DFT results

compound & system & method & remark & result \\
\hline
InGaZnO4 with an amorphous structure & O atom (neighbours Ga at 1.97 Å (which has 5 O), Zn at 2.11 Å (5 O), In at 2.16 Å (5 O), In at 2.33 Å (4 O); 3.54 Å from the defect) at an O vacancy (charge 0; the missing O was bonded to 2 In, 1 Ga and 1 Zn; nearest metals In at 1.9 Å, Zn at 2.0 Å, Ga at 2.0 Å, In at 2.1 Å and Zn at 3.3 Å) & r²SCAN & such values missed their lab check; a learned potential made the glass & quadrupole coupling C_Q of ¹⁷O 2.87 MHz; field-gradient asymmetry η 0.65 \\
non-crystalline In–Ga–Zn oxide with [In]:[Ga]:[Zn] = 3:1:1 & O atom (bonded to 4 In; 3.26 Å from the defect) at interstitial H (charge +1; as a hydroxyl; nearest metals In at 2.6 Å, In at 2.6 Å, In at 3.0 Å, Ga at 3.2 Å and In at 3.8 Å) & HSE06 on r²SCAN geometries & such values missed their lab check; a learned potential made the glass & quadrupole coupling C_Q of ¹⁷O -1.49 MHz \\
amorphous Ga-Zn oxide (Ga:Zn = 2:1) & O atom (bonded to 2 Ga and 1 Zn at 1.81 to 1.94 Å), defect-free, quenched sample 2 & LAK on r²SCAN geometries & such values missed their lab check; a learned potential made the glass & quadrupole coupling C_Q of ¹⁷O 4.99 MHz \\
In-Ga-O in the amorphous phase (In:Ga at. ratio 3:1) & O atom (bonded to 2 In and 1 Ga; to 3 In and 1 Ga without the defect; 1.79 Å from the defect) at an O vacancy (charge +2; the missing O was bonded to 3 In; nearest metals In at 2.3 Å, In at 2.5 Å, In at 2.6 Å, In at 2.6 Å and Ga at 3.5 Å) & HSE06 on r²SCAN geometries & such values missed their lab check; a learned potential made the glass & quadrupole coupling C_Q of ¹⁷O 6.39 MHz \\
non-crystalline In–Ga–Zn oxide with [In]:[Ga]:[Zn] = 4:1:1 & O atom (bonded to 4 In at 2.10 to 2.24 Å), non-defective cell, melt-quench realization 2 & LAK on r²SCAN geometries & such values missed their lab check; a learned potential made the glass & quadrupole coupling C_Q of ¹⁷O -1.81 MHz \\
In-Zn-O in the amorphous phase (In:Zn at. ratio 1:3) & O atom (bonded to 4 Zn; 3.99 Å from the defect) at an O vacancy holding two H (charge 0; as two H on metals; the missing O was bonded to 1 In and 3 Zn; nearest metals Zn at 2.1 Å, Zn at 2.1 Å, Zn at 2.3 Å, In at 2.3 Å and Zn at 3.2 Å) & HSE06 on r²SCAN geometries & such values missed their lab check; a learned potential made the glass & quadrupole coupling C_Q of ¹⁷O 3.99 MHz \\
non-crystalline In–Ga–Zn oxide with [In]:[Ga]:[Zn] = 3:1:2 & O atom (bonded to 4 In; 3.82 Å from the defect) at interstitial H (charge -1; as a hydroxyl; nearest metals In at 2.7 Å, In at 2.8 Å, In at 2.8 Å, Ga at 2.9 Å and Zn at 3.3 Å) & HSE06 on r²SCAN geometries & such values missed their lab check; a learned potential made the glass; it may ionize in a larger cell; metals trap two of the electrons, and in HSE06 such forms are almost never as stable as charge +1 & quadrupole coupling C_Q of ¹⁷O 2.21 MHz \\
non-crystalline In–Ga–Zn oxide with [In]:[Ga]:[Zn] = 5:1:3 & O atom (bonded to 3 In and 1 Zn at 2.05 to 2.48 Å), non-defective cell, melt-quench realization 4 & r²SCAN & such values missed their lab check; a learned potential made the glass & quadrupole coupling C_Q of ¹⁷O 2.36 MHz; field-gradient asymmetry η 0.52 \\
amorphous Ga-Zn oxide (Ga:Zn = 1:2) & O atom (bonded to 2 Ga and 2 Zn; 3.14 Å from the defect) at an O vacancy (charge 0; the missing O was bonded to 2 Ga and 1 Zn; nearest metals Ga at 1.5 Å, Ga at 1.6 Å, Zn at 2.0 Å, Zn at 2.7 Å and Zn at 3.6 Å) & r²SCAN & such values missed their lab check; a learned potential made the glass; the sign means little, as η is near 1 & quadrupole coupling C_Q of ¹⁷O -1.52 MHz; field-gradient asymmetry η 0.92 \\
amorphous In-Zn oxide (In:Zn = 1:1) & O atom (bonded to 1 In and 3 Zn at 1.97 to 2.21 Å), defect-free, quenched sample 3 & HSE06 on r²SCAN geometries & such values missed their lab check; a learned potential made the glass & quadrupole coupling C_Q of ¹⁷O -1.78 MHz \\
non-crystalline In–Ga–Zn oxide with [In]:[Ga]:[Zn] = 2:3:1 & O atom (bonded to 1 In and 2 Ga at 1.84 to 2.41 Å), non-defective cell, melt-quench realization 2 & LAK on r²SCAN geometries & such values missed their lab check; a learned potential made the glass & quadrupole coupling C_Q of ¹⁷O 3.96 MHz \\
In-Zn-O in the amorphous phase (In:Zn at. ratio 2:1) & O atom (bonded to 2 In and 1 Zn; 3.27 Å from the defect) at an O vacancy (charge +2; the missing O was bonded to 3 In; nearest metals In at 2.1 Å, In at 2.6 Å, In at 3.4 Å, In at 3.5 Å and In at 3.5 Å) & LAK on r²SCAN geometries & such values missed their lab check; a learned potential made the glass & quadrupole coupling C_Q of ¹⁷O 4.58 MHz \\
In2O3 with an amorphous structure & O atom (bonded to 4 In; 3.57 Å from the defect) at interstitial H (charge -1; as H on metal; nearest metals In at 1.8 Å, In at 2.0 Å, In at 2.5 Å, In at 3.3 Å and In at 3.7 Å) & HSE06 on r²SCAN geometries & such values missed their lab check; a learned potential made the glass; usually not the lowest form at this charge & quadrupole coupling C_Q of ¹⁷O -3.37 MHz \\
non-crystalline In–Ga–Zn oxide with [In]:[Ga]:[Zn] = 2:2:1 & O atom (bonded to 2 In and 2 Ga; to 1 In and 2 Ga without the defect; 3.95 Å from the defect) at interstitial H (charge +1; as a hydroxyl; nearest metals Ga at 2.3 Å, Zn at 2.5 Å, Zn at 2.9 Å, In at 3.0 Å and In at 3.1 Å) & LAK on r²SCAN geometries & such values missed their lab check; a learned potential made the glass & quadrupole coupling C_Q of ¹⁷O -2.18 MHz \\
Ga-Zn-O in the amorphous phase (Ga:Zn at. ratio 1:1) & O atom (bonded to 1 Ga and 3 Zn; 3.46 Å from the defect) at interstitial H (charge -1; as a hydroxyl; nearest metals Ga at 2.5 Å, Ga at 2.5 Å, Zn at 2.5 Å, Zn at 2.6 Å and Zn at 2.8 Å) & LAK on r²SCAN geometries & such values missed their lab check; a learned potential made the glass; metals trap two of the electrons, and in HSE06 such forms are almost never as stable as charge +1 & quadrupole coupling C_Q of ¹⁷O 2.61 MHz \\
non-crystalline In–Ga–Zn oxide with [In]:[Ga]:[Zn] = 1:4:1 & O atom (bonded to 1 In and 2 Ga at 1.83 to 2.16 Å) (the lower in coupling of 2 such), non-defective cell, melt-quench realization 1 & HSE06 on r²SCAN geometries & such values missed their lab check; a learned potential made the glass & quadrupole coupling C_Q of ¹⁷O 4.16 MHz \\
non-crystalline In–Ga–Zn oxide with [In]:[Ga]:[Zn] = 10:1:1 & O atom (bonded to 2 In and 1 Zn; 2.87 Å from the defect) at an O vacancy (charge 0; the missing O was bonded to 3 In; nearest metals In at 2.0 Å, In at 2.1 Å, In at 2.3 Å, In at 2.9 Å and Zn at 3.2 Å) & r²SCAN & such values missed their lab check; a learned potential made the glass; it may ionize in a larger cell & quadrupole coupling C_Q of ¹⁷O 4.69 MHz; field-gradient asymmetry η 0.41 \\
non-crystalline In–Ga–Zn oxide with [In]:[Ga]:[Zn] = 3:2:1 & O atom (bonded to 3 In and 1 Ga at 1.95 to 2.39 Å), non-defective cell, melt-quench realization 2 & r²SCAN with semicore states & such values missed their lab check; a learned potential made the glass; the sign means little, as η is near 1 & quadrupole coupling C_Q of ¹⁷O 1.92 MHz \\
non-crystalline In–Ga–Zn oxide with [In]:[Ga]:[Zn] = 1:1:4 & O atom (bonded to 1 In and 3 Zn; 3.40 Å from the defect) at interstitial H (charge +1; as a hydroxyl; nearest metals Zn at 2.4 Å, Ga at 2.5 Å, Zn at 2.7 Å, Zn at 2.7 Å and Zn at 2.7 Å) & LAK on r²SCAN geometries & such values missed their lab check; a learned potential made the glass; includes a lasting rearrangement of the glass & quadrupole coupling C_Q of ¹⁷O 3.28 MHz \\
Ga-Zn-O in the amorphous phase (Ga:Zn at. ratio 1:5) & O atom (bonded to 4 Zn at 1.92 to 2.03 Å), non-defective cell, melt-quench realization 1 & r²SCAN & such values missed their lab check; a learned potential made the glass & quadrupole coupling C_Q of ¹⁷O 1.56 MHz; field-gradient asymmetry η 0.23 \\
non-crystalline In–Ga–Zn oxide with [In]:[Ga]:[Zn] = 2:1:2 & O atom (bonded to 2 In and 2 Zn at 1.95 to 2.23 Å), non-defective cell, melt-quench realization 3 & LAK on r²SCAN geometries & such values missed their lab check; a learned potential made the glass & quadrupole coupling C_Q of ¹⁷O 1.88 MHz \\
non-crystalline In–Ga–Zn oxide with [In]:[Ga]:[Zn] = 4:2:3 & O atom (bonded to 1 In, 1 Ga and 1 Zn; 3.68 Å from the defect) at an O vacancy holding two H (charge 0; as two H on metals; the missing O was bonded to 2 In and 2 Ga; nearest metals Ga at 1.7 Å, Ga at 2.2 Å, In at 2.4 Å, In at 2.4 Å and Zn at 3.6 Å) & HSE06 on r²SCAN geometries & such values missed their lab check; a learned potential made the glass & quadrupole coupling C_Q of ¹⁷O 5.79 MHz \\
non-crystalline In–Ga–Zn oxide with [In]:[Ga]:[Zn] = 1:3:2 & O atom (bonded to 1 In and 2 Zn; 3.87 Å from the defect) at interstitial H (charge -1; as a hydroxyl; nearest metals Zn at 2.6 Å, In at 2.6 Å, In at 2.7 Å, Ga at 3.0 Å and Ga at 3.1 Å) & r²SCAN & such values missed their lab check; a learned potential made the glass; metals trap two of the electrons, and in HSE06 such forms are almost never as stable as charge +1 & quadrupole coupling C_Q of ¹⁷O 4.04 MHz; field-gradient asymmetry η 0.46 \\
amorphous In-Ga-Zn oxide (In:Ga:Zn = 2:1:1) & O atom (bonded to 1 In and 2 Ga; 3.35 Å from the defect) at interstitial H (charge +1; as a hydroxyl; nearest metals Ga at 2.4 Å, In at 2.7 Å, In at 2.8 Å, Ga at 2.9 Å and Zn at 3.0 Å) & LAK on r²SCAN geometries & such values missed their lab check; a learned potential made the glass & quadrupole coupling C_Q of ¹⁷O 5.69 MHz \\
In-Ga-O in the amorphous phase (In:Ga at. ratio 1:5) & O atom (bonded to 3 Ga; 2.67 Å from the defect) at interstitial H (charge -1; as H on metal; nearest metals Ga at 1.6 Å, Ga at 2.0 Å, Ga at 2.4 Å, In at 3.1 Å and Ga at 3.2 Å) & LAK on r²SCAN geometries & such values missed their lab check; a learned potential made the glass; usually not the lowest form at this charge & quadrupole coupling C_Q of ¹⁷O 5.39 MHz \\
non-crystalline In–Ga–Zn oxide with [In]:[Ga]:[Zn] = 1:1:2 & O atom (bonded to 1 Ga and 2 Zn; to 1 In, 1 Ga and 2 Zn without the defect; 3.17 Å from the defect) at interstitial H (charge +1; as a hydroxyl; nearest metals Zn at 2.3 Å, In at 2.6 Å, In at 2.8 Å, Ga at 2.8 Å and Zn at 3.3 Å) & LAK on r²SCAN geometries & such values missed their lab check; a learned potential made the glass & quadrupole coupling C_Q of ¹⁷O 2.30 MHz \\
In-Ga-O in the amorphous phase (In:Ga at. ratio 2:1) & O atom (bonded to 2 In and 2 Ga; 3.80 Å from the defect) at interstitial H (charge -1; as a hydroxyl; nearest metals Ga at 2.3 Å, In at 2.6 Å, Ga at 2.7 Å, In at 3.0 Å and Ga at 3.5 Å) & LAK on r²SCAN geometries & such values missed their lab check; a learned potential made the glass; it may ionize in a larger cell; metals trap two of the electrons, and in HSE06 such forms are almost never as stable as charge +1; includes a lasting rearrangement of the glass & quadrupole coupling C_Q of ¹⁷O -1.89 MHz \\
amorphous In-Ga oxide (In:Ga = 1:2) & O atom (bonded to 2 In and 1 Ga at 2.01 to 2.11 Å), defect-free, quenched sample 1 & r²SCAN & such values missed their lab check; a learned potential made the glass & quadrupole coupling C_Q of ¹⁷O 5.15 MHz; field-gradient asymmetry η 0.13 \\
In-Ga-O in the amorphous phase (In:Ga at. ratio 1:1) & O atom (bonded to 2 In; 3.74 Å from the defect) at an O vacancy holding one H (charge +1; as H on metal; the missing O was bonded to 3 In; nearest metals In at 2.0 Å, In at 2.1 Å, In at 2.5 Å, Ga at 3.2 Å and In at 3.5 Å) & LAK on r²SCAN geometries & such values missed their lab check; a learned potential made the glass & quadrupole coupling C_Q of ¹⁷O 5.25 MHz \\
amorphous In-Zn oxide (In:Zn = 1:2) & O atom (bonded to 2 In and 2 Zn; 2.97 Å from the defect) at interstitial H (charge +1; as a hydroxyl; nearest metals Zn at 2.5 Å, Zn at 2.5 Å, In at 2.7 Å, In at 2.9 Å and Zn at 3.1 Å) & LAK on r²SCAN geometries & such values missed their lab check; a learned potential made the glass; includes a lasting rearrangement of the glass & quadrupole coupling C_Q of ¹⁷O -1.96 MHz \\